DFT results

DD-PBE0 run on Cl_i in a-In-Ga-Zn-O (In:Ga:Zn = 1:1:2), at a site where it rests at charge -1 as a chloride ion, with Cl bonded to Zn at 2.42 Å, Ga at 2.54 Å, Zn at 2.61 Å, Fermi level at the conduction band minimum, against ½Cl2 (remark: a learned potential made the glass; not checked against measurements; one site in one model; includes a lasting rearrangement of the glass) finished: defect formation energy E^f[X^q] for q = -1 = -1.20 eV
scalar-relativistic r²SCAN run on isolated Tc⁰–Re⁰ atom pair, unrestricted formalism, lowest electronic state obtained finished: number of excess majority-spin electrons at a distance of 0.35 Å = 2, number of excess majority-spin electrons at a distance of 0.45 Å = 4, number of excess majority-spin electrons at a distance of 0.5 Å = 4, number of excess majority-spin electrons at a distance of 0.6 Å = 4, number of excess majority-spin electrons at a distance of 0.7 Å = 4, number of excess majority-spin electrons at a distance of 1 Å = 2